Computed values

AgCu2Bi (Pmmn) by DFT-PBEsol => density of states within about 0.2 eV of the Fermi energy 0.344 states/eV per atom
CaMgZn2In (I-4m2) by PET-MAD-S 1.6 (machine-learned potential) => bulk modulus 51 GPa
YCo3B2 (P6/mmm) by DFT-PBEsol => density of states within about 0.2 eV of the Fermi energy 0.566 states/eV per atom, direction-averaged ωp 4.473 eV, basal-plane Drude plasma energy ħω_p 2.382 eV, c-axis unscreened plasma energy 6.977 eV, direction-averaged resistivity scaling figure of merit (ρ0λ) 10.75 10⁻¹⁶ Ω m², resistivity–mean free path product in the basal plane 31.21 10⁻¹⁶ Ω m²
WPtRu (P4/nmm) by LAK => density of states within about 0.2 eV of the Fermi energy 0.554 states/eV per atom